Computed values

Q: What does SCAN give for LiMg7 [P-6m2, #187] (biaxially strained by -1% in the (0001) plane)?
A: The density of states N(E) averaged over approximately E_F ± 0.2 eV is 0.357 states/eV per atom.

Q: What does r²SCAN give for fluorite-type Ga2Pt?
A: The density of states N(E) averaged over approximately E_F ± 0.2 eV is 0.355 states/eV per atom and the mean Fermi velocity ⟨v_F⟩ is 11.32 10⁵ m/s.